| compound | space group | method | remark | top zone-centre optical mode [1/cm] |
|---|---|---|---|---|
| α-cadmium sulphate | - | r2SCAN | without LO-TO splitting | 1139 |
| As1 O6 Sc1 Sr2 | Cmc2_1 | r2SCAN | without LO-TO splitting | 867 |